Q: What does DD-PBE0 on HSE06 geometries give for La on Hf's site next to S on O's site in monoclinic HfO2 [P21/c] (charge 0, spin 1/2, on the O site with 3 Hf at a mean 2.08 Å, about C1 symmetry, nucleus: Hf with 6 O at 2.05 to 2.20 Å and 1 S at 2.49 Å, 2.49 Å from the atom with the most spin) (remark: this charge is never the stable one)?
A: The Voronoi spin population of the atom is 0.002 electrons.